Bromine on the chlorine site (1-fold site) in potassium hexachloroniobate(IV) (P4/mnc) (on 1 of 24 sublattice sites) was studied in rMS-RPBEl, where its density of states N(E) averaged over approximately EF ± 0.4 eV equals 0.820 states/eV per atom.

Within r2SCAN meta-GGA, a neutral missing nitrogen atom (site 1 of 2) in zirconium nitride Zr3N2 (R3m) (35-atom simulation cell, N-rich chemical potentials) is found to have a formation energy E_f of 3.29 eV.

Within MACE-MPA-0 (machine-learned potential), AlInGe2O7 (Imma) is found to have a highest zone-center phonon frequency of the computed cell of 892.3 1/cm.

A free-standing 2D crystal of strontium hydride iodide was studied in r²SCAN+rVV10, where its ionization energy equals 6.80 eV.

A free-standing 2D crystal of GeSbTe3 (R3m) (number of layers: 1) was studied in rVV10 (remark: doubtful), where its E_vac − EF equals 5.11 eV.

RuCo4AlSi4 (Amm2) was studied in PET-OMat-S (machine-learned potential), where its G_VRH equals 61.39 GPa, its Young's modulus E in the Hill approximation equals 167.1 GPa, its highest zone-center phonon frequency of the computed cell equals 385.8 1/cm, its excess enthalpy over a mechanical mixture of Cmmm RuCo4Al5 and Cmmm RuCo4Si5 equals -29.43 meV per atom, its Hill-averaged Poisson ratio equals 0.360 and its longitudinal wave velocity of the polycrystalline aggregate equals 6.367 km s⁻¹.

Within DFT-LDA, a (001)-oriented film of Co2Pt intermetallic (approximately 11 Å thick, with Rh on the outermost Co sites) is found to have a calculated energy band gap of 0.00 eV.

Within HISS, a Sr2ZnNBi(010) slab (P21/m) (6.3 Å thin film) (remark: doubtful) is found to have a conduction band minimum below the vacuum level of 2.70 eV.

Within HSE06 hybrid DFT, the (100) surface of Ba2HgAsBi (Cmc21) (4.8 Å film) is found to have a conduction band minimum below the vacuum level of 1.67 eV.

Within r²SCAN+rVV10, a (110) slab of YScRuAg intermetallic (P4mm) (4.7 Å thin film) is found to have a density of states N(E) averaged over approximately EF ± 0.2 eV of 0.675 states/eV per atom.

the barium germanide Ba3Ge4 (Immm) was studied in DFT (PBEsol), where its density of states N(E) averaged over approximately EF ± 0.2 eV equals 0.558 states/eV per atom.

Zirconium on the lutetium site in lithium lutetium palladium germanide LiLuPdGe (F-43m) (on 1 of 8 sublattice sites) was studied in PET-OMAD-S (machine-learned potential), where its ΔE_sub equals 0.47 eV.